non-crystalline InGaZnO₄, In atom (with a share of the trapped electrons; neighbours O at 2.12, 2.18, 2.19 and 2.27 Å; nearest metal Ga at 2.69 Å; 5.23 Å from the defect) at interstitial H (charge -1; as a hydroxyl; nearest metals Ga at 2.4 Å, Zn at 2.7 Å, In at 2.7 Å, Ga at 2.9 Å and Ga at 3.0 Å) by HSE06 on r²SCAN geometries (remark: such values missed their lab check, which had only other elements; a learned potential made the glass; metals trap two of the electrons, and in HSE06 such forms are almost never as stable as charge +1; includes a lasting rearrangement of the glass) => quadrupole coupling C_Q of ¹¹⁵In 236 MHz, field-gradient asymmetry η 0.77